DFT results

MgCu2SiSe4 in Pmn21, platinum at the silicon position, substituted fraction x = 1/4 | r²SCAN | substitution energy 2.2 eV
PdFeCl4 in I-4, aluminum at the iron position, substituted fraction x = 1/4 | HSE | substitution energy -0.7 eV
Ca2Pt4GaSi3 in C222, In substituting for Si (5-fold site), 1 in 9 | GGA-PBEsol (remark: doubtful) | substitution energy 0.9 eV
HfAg3S4 in P-43m, Zr substituting for Hf, 1 in 4 | AM05 (remark: doubtful: it includes the strain energy of another functional's geometry) | substitution energy 0.1 eV
U3Fe2PtGa3 in P3, gold at the iron position (next to 6 Ga and 3 U), substituted fraction x = 1/6 | MS1 (remark: doubtful: it includes the strain energy of another functional's geometry) | substitution energy -0.5 eV
Nb2AlC MAX phase in P63/mmc, Ge substituting for C, 1 in 8 | MACE-MPA-0 (machine-learned potential) | substitution energy 3.7 eV
CaCu2AlS4 in I-42m, germanium at the aluminum position, substituted fraction x = 1/4 | PET-MAD-S 1.6 (machine-learned potential) | substitution energy 1.8 eV
Hg2Zn3S5 in Cm, Al substituting for Zn (site 3 of 3), 1 in 9 | HSE (remark: doubtful: it includes the strain energy of another functional's geometry) | substitution energy 0.4 eV
HgPo in P3121, aluminum at the mercury position, substituted fraction x = 1/12 | GGA-PBEsol (remark: doubtful) | substitution energy 0.0 eV
rhombohedral Sb in R-3m, Hf substituting for Sb, 1 in 54 | PET-OMat-S (machine-learned potential) | substitution energy 0.6 eV
CaCuPtGe2 in I-4m2, strontium at the calcium position, substituted fraction x = 1/5 | HSE (remark: doubtful: it includes the strain energy of another functional's geometry) | substitution energy 0.1 eV
CaCu2O3 in Pmmn, lithium at the calcium position, substituted fraction x = 1/8 | r²SCAN | substitution energy 2.9 eV
ZrNb2CN2 in P-3m1, lead at the zirconium position, substituted fraction x = 1/4 | r2SCAN+rVV10 | substitution energy 6.6 eV
Cs2CaCd2Te4 in P-1, strontium at the cesium position, substituted fraction x = 1/8 | MACE-MPA-0 (machine-learned potential) | substitution energy 0.0 eV
Mn4N3 in I4/mmm, tin at the manganese position (5-fold site), substituted fraction x = 1/20 | PET-OMat-S (machine-learned potential) | substitution energy 3.5 eV
Ti2SbS in R3m, germanium at the antimony position, substituted fraction x = 1/16 | PET-OMat-S (machine-learned potential) | substitution energy 0.1 eV
Pb7STe6 in C2/m, sodium at the lead position (site 4 of 4), substituted fraction x = 1/21 | DFT-LDA (remark: doubtful: it includes the strain energy of another functional's geometry) | substitution energy -0.5 eV
CsNaCuP in P21/m, silicon at the phosphorus position, substituted fraction x = 1/8 | DFT-LDA (remark: doubtful: it includes the strain energy of another functional's geometry) | substitution energy 2.1 eV
L12 TaRh3, antimony at the tantalum position, substituted fraction x = 1/8 | MACE-MPA-0 (machine-learned potential) | substitution energy 1.4 eV
In8PAs7 in Pmm2, selenium at the arsenic position (site 5 of 5), substituted fraction x = 1/14 | HSE (remark: doubtful: it includes the strain energy of another functional's geometry) | substitution energy 0.2 eV
K2PbZrSe4 in P2/m, silver at the potassium position (site 1 of 2), substituted fraction x = 1/8 | optB88-vdW (remark: doubtful: it includes the strain energy of another functional's geometry) | substitution energy 2.8 eV
Pb6SSe3Te2 in Pmm2, Ga substituting for Pb (site 1 of 6), 1 in 24 | HSE (remark: doubtful: it includes the strain energy of another functional's geometry) | substitution energy 0.9 eV
In2AlNP2 in P1, sulfur at the nitrogen position (next to 4 In), substituted fraction x = 1/4 | WC (remark: doubtful: it includes the strain energy of another functional's geometry) | substitution energy -1.3 eV
Mo2CSi in P-6m2, vanadium at the molybdenum position, substituted fraction x = 1/18 | r²SCAN | substitution energy -0.3 eV